First-principles data

AgIn3 (Pmmn); PET-OMAD-S (machine-learned potential) (remark: doubtful: it relaxed to a cell whose proportions differ from the given one's by over 8%); mean atomic volume 22.7 Å³ per atom
CoCu6 (No. 148); PET-OMat-S (machine-learned potential); lowest optical-branch frequency at the BZ center (negative for an imaginary mode) 142.4 1/cm
ClHoO4Sb2 (No. 123); HSE06 hybrid DFT; magnetization M 0.50 μB/atom
WInO4 (P-3m1), -2% biaxial strain in the (10-10) plane; HSE06 hybrid DFT; calculated electronic band gap 4.84 eV
SrSnN2O8 (C2/m); DFT (PBEsol); electron effective mass 0.64 m₀
Co3HgZn2Zr3 (No. 38), under biaxial strain of -4.5% in the (001) plane, other dimensions fixed; DFT (PBEsol); calculated electronic band gap 0.00 eV
FeMn2NiO6 (No. 146); LDA+U (remark: not the ground state); largest local magnetic moment (spin contribution) 3.571 μB
L12 Tl3Y, lattice fixed to that of UTl3; DFT (PBEsol); mean nearest-neighbor separation 3.291 Å; Y-site bond length averaged over the 12 nearest neighbours 3.291 Å
S2Se2Te3Zn7 (No. 160); r2SCAN meta-GGA; directionally averaged hole effective mass (harmonic mean) 0.321 m₀
GeSnY (No. 194); r2SCAN+SOC; mean atomic volume 24.8 Å³ per atom
Ba3O4Zn (No. 38); DFT (PBEsol); mean atomic volume 21.5 Å³ per atom
STa6Te3 (No. 38), at 4 GPa; rev-vdW-DF2 (remark: doubtful); DOS within ~0.2 eV of EF 0.621 states/eV per atom
Al3Cd3Ir2Rh4 (No. 47); TASK; calculated electronic band gap 0.00 eV
HgSSe4Zn4 (No. 119); GAM; directionally averaged hole effective mass (harmonic mean) 0.222 m₀
Br4MnRb2 (No. 139); DFT (PBEsol) (remark: not the ground state); enthalpy of formation -1.44 eV atom⁻¹
CaCo2SiY (No. 44), lattice fixed to that of CaYCo2Ga; r2SCAN meta-GGA; B0 74 GPa